First-principles data

| compound | case | functional | remark | result |
|---|---|---|---|---|
| splitting of chemisorbed CH₃CHCH₂ into adsorbed CH₃CHCH and a hydrogen adatom on Si-terminated C54-type TiSi₂(111) | - | optB88-vdW//rev-vdW-DF2 | the same calculation in rev-vdW-DF2 missed its lab check | activation energy (E_a) relative to the adsorbed reactant state 0.81 eV; saddle-point energy with respect to the gaseous reactant 0.07 eV |
| the reaction SiCl3* → SiCl2* + Cl* on Ni/Si-terminated NiSi(111) | - | r²SCAN+rVV10//rev-vdW-DF2 | the same calculation in rev-vdW-DF2 missed its lab check | activation energy (E_a) relative to the adsorbed reactant state 0.17 eV |
| cyclo[C(CHCH)CHCHCHCH]* -> cyclo[C(CHC)CHCHCHCH]* + H* on Al-terminated RuAl(100) | - | RPBE//rev-vdW-DF2 | - | activation energy (E_a) relative to the adsorbed reactant state 1.23 eV |
| the reaction NH2NH* → NHNH* + H* on Rh(211) | - | optB88-vdW//rev-vdW-DF2 | the same calculation in rev-vdW-DF2 missed its lab check | activation energy (E_a) relative to the adsorbed reactant state 1.04 eV |
| reaction Co(iPr-amd)* → Co* + iPr-amd* on Al/Co-terminated CoAl(110) | iPr-amd: N,N'-diisopropylacetamidinate | rev-vdW-DF2 | this method missed its lab check; the program warned about an electronic state | activation energy (E_a) relative to the adsorbed reactant state 0.48 eV |
| decomposition CH₂CCH₂* → CH₂CCH* + H* over MnP-structured RhSi (011), Si termination, axes b < a < c | - | optB88-vdW//rev-vdW-DF2 | the same calculation in rev-vdW-DF2 missed its lab check | activation energy (E_a) relative to the adsorbed reactant state 1.18 eV; saddle-point energy with respect to the gaseous reactant -0.62 eV |
| reaction C6H6* → cyclo[CCHCHCHCHCH]* + H* on Si-terminated tetragonal MoSi2(112) precovered with 16.9 Si per nm² | 1.24 nm² cell | r²SCAN+rVV10//rev-vdW-DF2 | the same calculation in rev-vdW-DF2 missed its lab check on clean surfaces' barriers; the surface itself rearranges; the layer rearranges into a lower form than its reference; the layer has a lower arrangement that the search missed; counts from the reactant's rearranged layer; the top may be too high, as its layer is in a higher form than the reactant's | activation energy (E_a) relative to the adsorbed reactant state 1.47 eV; E_a of the reverse step, with the products adsorbed apart as the reference 2.26 eV |
| CHCHCH* dissociation into C₂H₂* and CH* on the Al-terminated θ-CuAl₂(001) surface | - | rev-vdW-DF2 | this method missed its lab check; a much lower path may exist | activation energy (E_a) relative to the adsorbed reactant state 1.59 eV |
| WO₂(C₂H₄)Cl* → WO₂Cl* + C₂H₄* on W(110) | - | optB88-vdW//rev-vdW-DF2 | the same calculation in rev-vdW-DF2 missed its lab check | activation energy (E_a) relative to the adsorbed reactant state 0.78 eV |
| reaction CpH* → (Cp)* + H* on Si-terminated IrSi(011) (axes b < a < c) | - | optB88-vdW//rev-vdW-DF2 | the same calculation in rev-vdW-DF2 missed its lab check | activation energy (E_a) relative to the adsorbed reactant state 1.05 eV; saddle-point energy with respect to the gaseous reactant -0.68 eV |
| the reaction CCCHCHCCC* → CCHCHCC* + C2* on Ru(0001) | - | optB88-vdW//rev-vdW-DF2 | the same calculation in rev-vdW-DF2 missed its lab check; the barrier may be too low, as DFT didn't follow the whole path | activation energy (E_a) relative to the adsorbed reactant state 1.18 eV |
| the reaction Ti(C2H5)I3* → Ti(C2H4)I3* + H* on Al-terminated Al3Ti(110) | - | optB88-vdW//rev-vdW-DF2 | the same calculation in rev-vdW-DF2 missed its lab check; further bonds break past the saddle | activation energy (E_a) relative to the adsorbed reactant state 0.90 eV |
| the reaction Co(CH3CH(CH3)NCHCNCH(CH3)CH3)(iPr-dad)* → Co(iPr-dad)* + CH3CH(CH3)NCHCNCH(CH3)CH3* on Si-terminated CoSi2(111) | iPr-dad: 1,4-diisopropyl-1,4-diazabutadiene | rev-vdW-DF2 | this method missed its lab check; close to its periodic image, so may depend on the cell's size; the barrier may be too low, as DFT didn't follow the whole path; the barrier may be far too high, as the path may not begin at the reactant's lowest pose; DFT didn't follow the whole path | activation energy (E_a) relative to the adsorbed reactant state 0.77 eV |
| the reaction SiBrCH3* → CH3* + SiBr* on Si-terminated NbSi2(10-12) | - | rev-vdW-DF2 | this method missed its lab check | activation energy (E_a) relative to the adsorbed reactant state 1.10 eV |
| the reaction BN(C(CH3)(NCH(CH3)2))(CH(CH3)2)* → iPr-amd* + B* on Co(0001) | iPr-amd: N,N'-diisopropylacetamidinate | optB88-vdW//rev-vdW-DF2 | the same calculation in rev-vdW-DF2 missed its lab check | activation energy (E_a) relative to the adsorbed reactant state 1.74 eV |
| SiN_ads → N_ads + Si_ads on IrAl(110), Al/Ir-terminated | - | optB88-vdW//rev-vdW-DF2 | the same calculation in rev-vdW-DF2 missed its lab check | activation energy (E_a) relative to the adsorbed reactant state 0.71 eV |
| Mo(CH₂CHCH₂)* → Mo* + CH₂CHCH₂* on the Mo(110) surface | - | optB88-vdW//rev-vdW-DF2 | the same calculation in rev-vdW-DF2 missed its lab check | activation energy (E_a) relative to the adsorbed reactant state 0.51 eV |
| loss of one Cl atom from adsorbed SiCl₂I₂ to the surface, forming SiClI₂* and Cl*, on Si-terminated NiSi₂(111) | - | r²SCAN+rVV10//rev-vdW-DF2 | the same calculation in rev-vdW-DF2 missed its lab check; a lower path, on which other bonds change too, may exist | activation energy (E_a) relative to the adsorbed reactant state 1.09 eV; saddle-point energy with respect to the gaseous reactant 0.48 eV |
| the reaction Al(C2H5)F2* → AlF2* + C2H5* on Al/Rh-terminated RhAl(110) | - | rev-vdW-DF2 | this method missed its lab check | activation energy (E_a) relative to the adsorbed reactant state 0.74 eV; saddle-point energy with respect to the gaseous reactant -1.19 eV |
| the reaction SiClF2* → SiClF* + F* on Si-terminated TaSi2(10-12) | - | RPBE//rev-vdW-DF2 | the top lies below the separated reactants or products | activation energy (E_a) relative to the adsorbed reactant state 0.25 eV |
| rearrangement of Hf(NH₂)Cl₃* into Hf(HCl)(NH)Cl₂* on the Hf/N termination of HfN(100) | - | optB88-vdW//rev-vdW-DF2 | the same calculation in rev-vdW-DF2 missed its lab check; the program warned about an electronic state | activation energy (E_a) relative to the adsorbed reactant state 3.04 eV |
| the reaction Ni(iPr-amd)* → Ni(CH3CH(CH3)NC(CH3)NC(CH3)CH3)* + H* on Al/Ni-terminated NiAl(110) | iPr-amd: N,N'-diisopropylacetamidinate | RPBE//rev-vdW-DF2 | - | activation energy (E_a) relative to the adsorbed reactant state 1.29 eV |
| SiICH₃(ads) → CH₃(ads) + SiI(ads) on PtSi(011) with Si termination, axes b < a < c | - | r²SCAN+rVV10//rev-vdW-DF2 | the same calculation in rev-vdW-DF2 missed its lab check | activation energy (E_a) relative to the adsorbed reactant state 1.18 eV |
| decomposition of adsorbed SiI₂OC(CH₃)(CHC(CH₃)(O)) to adsorbed acetylacetonate and adsorbed SiI₂ on the ruthenium/silicon-terminated (110) face of RuSi in the CsCl structure | acac: acetylacetonate | rev-vdW-DF2 | this method missed its lab check | activation energy (E_a) relative to the adsorbed reactant state 1.02 eV |